Simulation summary

Calculations on the reaction C6H15Si* + H2O → C6H16OSi + H* at a full inhibitor layer of butyl(dimethylamino)dimethylsilane (bound by SiMe2(nBu)(NMe2) + H* → SiC6H15* + C2H7N; 2.1 per nm²) on amorphous SiO2 with 4.1 OH per nm² (1.45 nm² cell) with HSE06-D3(BJ)//r2SCAN+rVV10 (remark: r2SCAN+rVV10 missed its lab check on layers' densities and losses; a higher saddle may lie on the way; one patch of a glass that a learned potential made; the slab has a lower form) yield an activation barrier (from the adsorbed state) of 1.45 eV and a transition-state energy (relative to the separated reactants) of 1.04 eV.

With transition-state theory on optB88-vdW//r2SCAN+rVV10, we obtain for the reaction [C4H10O3P]H* + MoF6 → [C4H10O3P]MoF5* + HF at a full inhibitor layer of butylphosphonic acid (bound by BuPO3H2 → PC4H10O3* + ½ H2; 5.4 per nm²) on bare W(110) (1.48 nm² cell, gas at 10 Pa) (remark: not checked against measurements; an unconfirmed saddle; each molecule is taken to wait as the bound ion; its electronic state is in doubt; the adsorbed precursor is ionized, so this holds only at about one per cell; with estimated vibrations) a Arrhenius activation energy of the reaction from the adsorbed state (400 °C) of 1.09 eV and a log10 of the rate constant of the reaction from the adsorbed state in s⁻¹ (400 °C) of 3.8.

With r2SCAN+rVV10, we obtain for the reaction O-H* + MoO2Cl2 → O-MoO2Cl* + HCl at a full inhibitor layer of (dimethylamino)trimethylsilane (bound by SiMe3(NMe2) + H* → SiC3H9* + C2H7N; 3.1 per nm²), less one molecule per cell, on surface-hydroxylated (1̄11)-oriented monoclinic HfO₂ carrying 2.3 terminally bound and 2.3 bridged OH per nm² (supercell area of 1.31 nm²) (remark: the reference layer relaxed to a lower form) a reacting H-Cl distance at the transition state of 1.40 Å, a reacting Mo-O distance at the transition state of 2.10 Å, a reacting O-H distance at the transition state of 1.44 Å and a reacting Mo-Cl distance at the transition state of 3.38 Å.

With transition-state theory on ωB97M-V//r2SCAN+rVV10, we obtain for the reaction MoO2Cl2 → MoO2Cl* + Cl* on hydroxylated hexagonal La2O3(0001), with 10.0 OH per nm² (1.20 nm² cell, gas at 10 Pa) (remark: r2SCAN+rVV10 missed its lab check on sticking probabilities; a higher saddle may lie on the way; an unconfirmed saddle; includes a surface proton's move; other bonds change too; the product can fall back, so it assumes a further step that takes 1 s; the product is barely a minimum; the slab has a lower form; the surface has many forms, and lower ones may exist; with estimated vibrations) a log10 of the net rate per site in s⁻¹, ignoring competing reactions (150 °C) of -0.7, a log10 of the net rate per site in s⁻¹, ignoring competing reactions (250 °C) of -0.5, a log10 of the net rate per site in s⁻¹, ignoring competing reactions (350 °C) of -0.4 and a log10 of the net rate per site in s⁻¹, ignoring competing reactions (450 °C) of -0.3.

With transition-state theory on optB88-vdW//r2SCAN+rVV10, we obtain for the reaction [C4H10O3Si]* + Ru(tmm)(CO)3 → [C4H10O3Si]Ru(tmm)(CO)2* + CO (Ru(tmm)(CO)3 = tricarbonyl(trimethylenemethane)ruthenium) at a full inhibitor layer of butyltrihydroxysilane (bound by Si(nBu)(OH)3 → SiC4H11O3* + ½ H2; 5.4 per nm²), less one molecule per cell, on bare Cu(111) slab (1.48 nm² supercell, gas pressure 10 Pa) (remark: not checked against measurements; a lower path may exist; from a constrained structure, not a true saddle; the final products' energy is unknown; the reference layer relaxed to a lower form; with estimated vibrations) a log10 of the net rate per site in s⁻¹, ignoring competing reactions (150 °C) of -40.4, a log10 of the net rate per site in s⁻¹, ignoring competing reactions (250 °C) of -32.9 and a log10 of the net rate per site in s⁻¹, ignoring competing reactions (350 °C) of -27.7.

With rev-vdW-DF2//r2SCAN+rVV10, we obtain for tris(tert-butoxy)(hydroxy)silane adsorbed on a full inhibitor layer of aniline (bound by aniline → C6H6N* + ½ H2; 1.9 per nm²) on bare Ru(0001) slab (supercell area of 1.57 nm²) (remark: not checked against measurements) a molecular adsorption energy (negative if bound) of -1.37 eV.

Calculations on the reaction N-H* + Hf(MeCp)2Me(OMe) → N-Hf(MeCp)2Me* + MeOH (Hf(MeCp)2Me(OMe) = methoxo(methyl)bis(methylcyclopentadienyl)hafnium) on Si(100)-(2×1) surface with one NH₂ and one H per dimer and all NH₂ groups aligned on one side of the row (supercell area of 1.18 nm²) with r2SCAN+rVV10 (remark: not checked against measurements) yield a reaction energy (from the separated reactants to the adsorbed products) of -0.06 eV, a reaction energy (from the separated reactants to the separated products) of 0.41 eV, a reaction energy (from the separated reactants to the separated products, with the surface annealed) of 0.16 eV and a desorption energy of the gaseous product of 0.47 eV.

Calculations on HfCl4 adsorbed on a full inhibitor layer of phenol (bound by phenol → C6H5O* + H*; 1.7 per nm²) on amorphous Si3N4 with 4.3 NH2 and 4.3 NH per nm² (1.16 nm² cell) with r2SCAN+rVV10 (remark: not checked against measurements; one patch of a glass that a learned potential made; the slab has a lower form) yield a molecular adsorption energy (negative if bound) of -1.96 eV.

With rev-vdW-DF2//r2SCAN+rVV10, we obtain for the reaction O-H* + hexyne → O-(hexyne·H)* (with one of the surface's O pulled off it and onto the C; hexyne = 3-hexyne) on Cu2O(100) with 5.6 bridging OH per nm² (a model of copper's native oxide) (1.43 nm² cell) (remark: r2SCAN+rVV10 missed its lab check on barriers; a lower path may exist) an activation barrier (from the adsorbed state) of 1.33 eV and a transition-state energy (relative to the separated reactants) of 0.69 eV.

Calculations on WOCl4 adsorbed on a full inhibitor layer of butanethiol (bound by BuSH → C4H9S* + ½ H2; 5.6 per nm²), less one molecule per cell, on pristine TiN(100) (supercell area of 1.78 nm²) with r2SCAN+rVV10 (remark: not checked against measurements; it binds more strongly between the inhibitors; the adsorbed precursor is ionized, so this holds only at about one per cell; the reference layer relaxed to a lower form) yield a molecular adsorption energy (negative if bound) of -0.96 eV.

Calculations on MoCl5 adsorbed on a full inhibitor layer of benzoic acid (bound by PhCOOH + OH* → C7H5O2* + H2O; 4.5 per nm²), less one molecule per cell, on amorphous Al₂O₃ with 7.2 OH/nm² (supercell area of 1.11 nm²) with r2SCAN+rVV10 (remark: not checked against measurements; one patch of a glass that a learned potential made; the slab has a lower form) yield a molecular adsorption energy (negative if bound) of -0.77 eV.

With transition-state theory on optB88-vdW//r2SCAN+rVV10, we obtain for the reaction Ru(EtCp)* + H2 → RuH(EtCp)* + H* (with that H on an atom that held the fragment) on AlN(0001), with NH2 on three in four of the top Al atoms and NH3 on the rest, carrying the product of N-H* + Ru(EtCp)(NC4H4) → N-Ru(EtCp)* + pyrrole (1.00 nm² supercell, gas pressure 10 Pa) (remark: not checked against measurements; the polar slab has an unscreened field; the precursor's own reaction is doubtful) a Arrhenius activation energy of the reaction from the adsorbed state (250 °C) of 1.01 eV, a log10 of the rate constant of the reaction from the adsorbed state in s⁻¹ (250 °C) of 0.5, a log10 of the reverse rate constant in s⁻¹ (250 °C) of 6.1 and a log10 of the forward rate per site in s⁻¹, ignoring the reverse reaction (250 °C) of -6.7.

Calculations on the reaction Mo(NtBu)2(NMe2)2 → C12H29MoN4* + H* (by C-H scission; Mo(NtBu)2(NMe2)2 = bis(tert-butylimido)bis(dimethylamido)molybdenum) on model Ru native oxide: disordered RuO₂ overlayer on Ru(0001), 3.8 OH per nm² (supercell area of 1.57 nm²) with RPBE//r2SCAN+rVV10 (remark: r2SCAN+rVV10 missed its lab check on barriers; its electronic state is in doubt; one patch of a glass that a learned potential made) yield a transition-state energy (relative to the separated reactants) of 1.82 eV.

Calculations on the reaction Mo(CO)3(cht·H)* + H2 → MoH(CO)3(cht·H)* + H* (with that H on an atom that held the fragment) on amorphous WO3 with 4.1 OH per nm² (a model of tungsten's native oxide), carrying the product of O-H* + Mo(cht)(CO)3 → O-Mo(CO)3(cht·H)* (1.46 nm² supercell, gas pressure 10 Pa) with transition-state theory on r2SCAN+rVV10 (remark: not checked against measurements; a by-product's leaving isn't counted; a lower path may exist; a product has no bond to the surface, and might desorb; an unconfirmed saddle; one patch of a glass that a learned potential made; other bonds change too; the precursor's own reaction is doubtful; the product can fall back, so it assumes a further step that takes 1 s; with estimated vibrations) yield a log10 of the net rate per site in s⁻¹, ignoring competing reactions (150 °C) of -13.4, a log10 of the net rate per site in s⁻¹, ignoring competing reactions (250 °C) of -13.1, a log10 of the net rate per site in s⁻¹, ignoring competing reactions (350 °C) of -12.9 and a log10 of the net rate per site in s⁻¹, ignoring competing reactions (450 °C) of -12.7.

Calculations on the reaction BuSH → SBu* + H* (by S-H scission, on the surface's metal atoms; BuSH = butanethiol) on bare c-TaN(100) (distorted) (supercell area of 1.54 nm²) with rev-vdW-DF2//r2SCAN+rVV10 (remark: not checked against measurements; a structure isn't fully relaxed; its electronic state is in doubt; the ideal slab's distortion is peculiar to this cell) yield a reaction energy (from the separated reactants to the adsorbed products, with the surface annealed) of -2.44 eV.

With transition-state theory on HSE06-D3(BJ)//r2SCAN+rVV10, we obtain for the reaction O-[C4H12NSi]* + MoCl5 → O-MoCl4* + [C4H12NSi]Cl at a full inhibitor layer of bis(dimethylamino)dimethylsilane (bound by SiMe2(NMe2)2 + H* → SiC4H12N* + C2H7N; 2.0 per nm²), less one molecule per cell, on model native oxide of Mo: a-MoO₃, 4.1 OH nm⁻² (1.46 nm² supercell, gas pressure 10 Pa) (remark: not checked against measurements; an unconfirmed saddle; one patch of a glass that a learned potential made; with estimated vibrations) a log10 of the rate constant of the reaction from the adsorbed state in s⁻¹ (400 °C) of 0.3.